First-principles data

Task: estimate the PBEsol on r2SCAN+rVV10 geometries result for a free-standing (110) film of 8 cation layers cut from polar orthorhombic (Pca21) ZrO2 (polar axis c, with 3 × (O replaced by 2 F) on each face per 37 Å² cell) (remark: not checked against measurements; it may have no barrier to the lower form; only metastable).
Answer: surface energy per unit area (mean of both faces, relative to the crystal and free HF and H2O at 0 K) -0.77 J/m², relative energy ΔE with the bulk m-phase (P21/c) and isolated HF and H2O at 0 K as reference states -170.7 meV per cation, reaction energy relative to the bare film per O replaced by 2 F, consuming HF and releasing H2O (negative if favorable) -1.775 eV and unsigned vacuum potential jump ΔV_vac between opposite faces 0.12 eV

Task: estimate the r2SCAN+rVV10 result for a free-standing HfO2 slab (parent phase: polar orthorhombic Pca21, orientation: (100), cation layers: 6) (bulk P along [001], HF surface density of 2 per 25 Å² on each of the two faces) (remark: not checked against measurements).
Answer: surface energy per unit area (mean of both faces, relative to the crystal and free HF at 0 K) -0.85 J/m², energy above the monoclinic bulk (space group P21/c), with HF referenced to the free molecule at 0 K -177.5 meV per cation, E(parent bulk) − E(monoclinic P21/c bulk) 44.8 meV per cation and [E(slab + n HF) − E(bare slab) − n E(HF)]/n -2.233 eV

Q: What does one-shot HSE06 on r2SCAN+rVV10 orbitals and geometries give for a free-standing (100) film of 8 cation layers cut from tetragonal (P42/nmc) Hf0.5Zr0.5O2 (indexed on a 3.6 × 3.6 × 5.2 Å cell, Hf and Zr in alternate planes, at +3% biaxial strain, bare) (remark: not checked against measurements; it may have no barrier to the lower form; only metastable)?
A: The surface energy per unit area (mean of both faces, relative to the equally strained crystal) is 1.58 J/m² and the formation energy from unstrained monoclinic (P21/c) bulk is 643.2 meV per cation.